Simulation summary

Crystal	Symmetry	Case	measured	Functional	Remark	top zone-centre optical mode [cm⁻¹]
diamond (C)	-	-	highest zone-centre phonon = 1332 cm⁻¹ (diamond, single crystal, Raman)	MS2	without LO-TO splitting	1368
Ga2AlAs3	Imm2	+1.6% biaxial strain in the (001) plane	-	PBEsol	without LO-TO splitting	346
TiSn3O8	Immm, no. 71	uniaxial strain ε = -1.5% along [100]	-	PET-MAD-S 1.6 (machine-learned potential)	without LO-TO splitting	773
GeSi2	Imm2, no. 44	-	-	PBEsol	without LO-TO splitting	478